First-principles data

trigonal Pd2CuAu [P3m1, #156] by PBEsol => density of electronic states g(E) within roughly 0.2 eV on either side of the Fermi level 0.756 states/eV per atom, average Fermi velocity 4.208 10⁵ m/s, G_Hill 54.52 GPa, E_VRH 149.0 GPa, c11 270.6 GPa, c12 158.6 GPa